First-principles data

| Compound | Space group | Case | Theory | Remark | Result |
|---|---|---|---|---|---|
| GeV2O5 | C2/c, No. 15 | - | r²SCAN | - | energy of the lowest non-altermagnetic order relative to the lowest altermagnetic order -46.6 meV per magnetic atom |
| CrGa4Ge | C2, No. 5 | - | r²SCAN | - | calculated density 6.05 g/cm³; energy relative to competing phases 50 meV per atom; crystal binding energy relative to isolated atoms 3.16 eV/atom; electronic density of states at the Fermi level N(EF) 0.13 per eV per atom |
| LiPb4MnTa5S11 | P3m1, No. 156 | - | r²SCAN+rVV10 | - | V/N 20.3 A^3/atom |
| Sc2TaC2 | P-3m1 | - | r²SCAN | - | V/N 14.4 A^3/atom |
| Ti3W4B8 | Immm | - | r²SCAN | - | formation energy from the elements -0.77 eV/atom |
| Cs4BiCu6SbF22 | Cm | - | r²SCAN+U | - | formation energy from the elements -2.33 eV/atom |
| Cs2EuO2 | P-1, No. 2 | - | r²SCAN | the magnetic order is undecided | maximum local magnetic moment 6.08 Bohr magnetons; saturation magnetisation μ_0M_s 0.32 T; absolute value of the spin polarization at EF 70 %; E(lowest non-FM order) − E(FM) 2 meV per magnetic atom |
| YMgAuO3 | R3m, No. 160 | - | r²SCAN | - | magnetic moment 0.00 Bohr magnetons per atom |
| BeScON | P3m1, No. 156 | - | AFQMC on cohesion (with the RPA's size correction) | - | AFQMC cohesive energy 6.14 eV/atom; correlation fraction of the cohesive energy (E_coh^corr/E_coh) 32 % |
| CaMgPb | P4/nmm, No. 129 | - | r²SCAN | - | V/N 28.1 A^3/atom |
| Li3WO4(OH) | P-1, No. 2 | compare: mixture | LDA against the same mixture relaxed again | - | E(compound) − E(competing-phase mixture) in DFT-LDA 14 meV per atom |
| TaFe2 | Fd-3m | (100) surface | r²SCAN | - | surface energy per unit area 3.04 J/m^2 |